First-principles data

Task: estimate the PBEsol result for AgTaN2 [I-42d].
Answer: average high-frequency dielectric constant 8.981 and mean long-wavelength refractive index 2.997

Q: What does r2SCAN give for a substitutional B impurity at the O site in tetragonal BaO2 [I4/mmm] (1 in 16)?
A: The net magnetic moment of the simulation cell (spin only) is 1 Bohr magnetons and the highest spin magnetic moment among all atomic sites is 0.080 Bohr magnetons.